interstitial hydrogen close to the interface of SiO2 with the (001) face of silicon (model 2), depth 1.1 Å in Si (interface 1), bonded to 2 Si in charge state +1 and to 1 Si in charge state -1
functional: HISS
remark: one site in one model; includes a wider rearrangement of the stack; its depth differs with its charge; the same calculation in HSE06 missed its lab check
effective correlation energy U (charge 0): -0.07 eV

oxygen vacancy near the a-HfO2/a-In2O3 interface, 0.6 Å deep in the a-In2O3 layer measured from interface 1, bonded to 1 Hf and 2 In
functional: hybrid DFT (HSE06)
remark: one site in one model; a lower state of another sort isn't counted; a lower structure may be missing; this method missed its lab check
effective correlation energy U (charge +1): -0.93 eV

Ge vacancy near the GeO2/Ge(001) interface, 3.5 Å into the Ge from interface 1, at a site bonded to 4 Ge
functional: DFT (r2SCAN)
remark: one site in one model; a nearby site is lower; a lower state of another sort isn't counted; not converged with the cell's size; the same calculation in HSE06 missed its lab check
effective correlation energy U (charge 0): 0.24 eV
effective correlation energy U (charge -1): 0.30 eV
effective correlation energy U (charge -2): 0.51 eV

V_Ga near the HfO2/GaAs(110) interface, 5.0 Å into GaAs from interface 2, lower (110) face of GaAs against HfO2, site bonded to 4 As
functional: DFT (r2SCAN)
remark: one site in one model; the defect moves or rebonds away from this site; the same calculation in HSE06 missed its lab check
effective correlation energy U (charge +2): -0.53 eV
effective correlation energy U (charge +1): 1.08 eV

interstitial oxygen near the interface between amorphous HfO2 and the underlying amorphous Al2O3, in Al2O3 (amorphous), d = 1.9 Å from interface 1, bonded neighbours 1 Al + 2 Hf and 2 Al + 1 Hf in charge states +2 and -2, respectively
functional: hybrid DFT (HSE06)
remark: one site in one model; the defect moves or rebonds away from this site; not converged with the cell's size; its depth differs with its charge; this method missed its lab check
effective correlation energy U (charge -1): -1.25 eV

Al_Si substitutional defect near the Si3N4/Al0.25Ga0.75N interface, polar-face model, within amorphous Si3N4, 1.7 Å from interface 1 (Al0.25Ga0.75N (0001), metal face, against Si3N4), 4 N neighbours at the site
functional: DFT (r2SCAN)
remark: one site in one model; involves a charge at which the stack's own anions bond to each other; the same calculation in HSE06 missed its lab check
effective correlation energy U (charge 0): 0.80 eV

interstitial O near the interface of monoclinic HfO2(001) on amorphous SiO2, 0.3 Å into the monoclinic HfO2 from interface 2, bonded to 2 Si at charge +2, bonded to 2 Si at charge -2
functional: DFT (r2SCAN)
remark: one site in one model; the defect moves or rebonds away from this site; its depth differs with its charge; the same calculation in HSE06 missed its lab check
effective correlation energy U (charge +1): 0.45 eV
effective correlation energy U (charge 0): 1.11 eV

Al vacancy near the interface of SiO2 on the polar faces of Al0.25Ga0.75N, 0.6 Å into the Al0.25Ga0.75N from interface 1, the metal face, (0001), of Al0.25Ga0.75N against SiO2, at a site bonded to 3 N + 1 O
functional: TASK
remark: one site in one model; includes a wider rearrangement of the stack; the defect moves or rebonds away from this site; not converged with the cell's size; the same calculation in HSE06 missed its lab check
effective correlation energy U (charge +2): 0.47 eV